First-principles data

[r2SCAN+rVV10] HfO₂(-111) (monoclinic, fluorinated, F coverage 18.3 nm⁻²), C atom (bonded to 2 H, N and C; C-N 1.48 Å, C-C 1.52 Å) of intact adsorbed Hf(NEtMe)4, surface coverage 0.76 nm⁻² (remark: the surface is metastable, as it has a lower form; a bond of the surface opens): shortest bond length C-H = 1.09 Å, longest bond length C-H = 1.10 Å, height above the adsorbate-free surface's top heavy atom = 2.7 Å
[r2SCAN+rVV10] bare W(110), C atom (in C8H24N4Ta; bonded to 3 H and N; one of 8 alike) of the adsorbed product of the step Ta(NMe2)5 → Ta(NMe2)4* + NMe2*, coverage 0.88 per nm² (remark: the product may have lower forms): shortest bond length C-H = 1.08 Å, longest bond length C-H = 1.12 Å, bond length C-N = 1.47 Å, height above the adsorbate-free surface's top heavy atom = 2.8 Å
[r2SCAN+rVV10] a-Al₂O₃ functionalized with OH at 7.2 groups/nm², C atom (bonded to 3 H and N; one of 6 alike) of intact adsorbed ZrCp(NMe2)3, surface coverage 0.45 nm⁻² (remark: one small patch, and a learned potential made the glass; the surface is metastable, as it has a lower form; at best metastable, as a reacted form is lower; a bond of the surface opens): shortest bond length C-H = 1.09 Å, longest bond length C-H = 1.10 Å, bond length C-N = 1.46 Å, height above the adsorbate-free surface's top heavy atom = 2.4 Å
[r2SCAN+rVV10] Ru(0001), with a quarter layer of O in hcp hollows (2×2), C atom (in a molecule with no bond to the surface; bonded to 2 H, O and C) of intact adsorbed SiMe3(OEt), coverage 0.99 per nm²: shortest bond length C-H = 1.09 Å, longest bond length C-H = 1.10 Å, bond length C-O = 1.43 Å, bond length C-C = 1.51 Å, height above the adsorbate-free surface's top heavy atom = 2.3 Å